{"compound": "InAl3P4", "space_group": "P-43m", "system": "Ag on In's site, an ordered alloy", "method": "HSE06", "Ag–P nearest-neighbour bond length for charge -2 [angstrom]": 2.47, "distance of the Ag atom from the lattice site, charge -2 [angstrom]": 0.01}